{"formula": "ordered Hg0.25Zn0.75", "sg": "R-3m", "xc": "DFT (r2SCAN)", "magnetic moment [μB/atom]": 0.00}
{"formula": "CoO2", "sg": "R-3m", "xc": "r²SCAN+U", "magnetic moment [μB/atom]": 0.00}
{"formula": "KLiCdS2", "sg": "P2/m", "xc": "r²SCAN+rVV10", "magnetic moment [μB/atom]": 0.00}
{"formula": "CsLiS", "sg": "P2_13", "xc": "r²SCANh", "magnetic moment [μB/atom]": 0.00}